clean molybdenum (110) versus OH-terminated amorphous SiO2 (4.1 OH/nm²), initial uptake of MoCl5 after the inhibitor pyrrole (100 Pa; a full layer wherever it stays), precursor at 10 Pa by transition-state theory on rev-vdW-DF2//r²SCAN+rVV10 (no better than guessing on published processes) (remark: this method missed its lab check on sticking probabilities; first steps on ideal surfaces, not a film's selectivity; one patch of a glass that a learned potential made; the limits are for a further step that takes 1 s or no time; the slab has a lower form; this approach missed its lab check on selectivity; uptake on Mo(110) is rough; uptake on SiO2 is rough) => lower limit of log10 of the uptake-rate ratio Mo(110)/SiO2 at 250 °C -0.7, lower limit of log10 of the uptake-rate ratio Mo(110)/SiO2 at 400 °C -3.2, lower limit of log10 of the uptake-rate ratio Mo(110)/SiO2 at 550 °C -5.1, upper bound of log_10(r_Mo(110)/r_SiO2), r = uptake rate, at 250 °C 2.0, upper bound of log_10(r_Mo(110)/r_SiO2), r = uptake rate, at 400 °C -0.4, upper bound of log_10(r_Mo(110)/r_SiO2), r = uptake rate, at 550 °C -0.4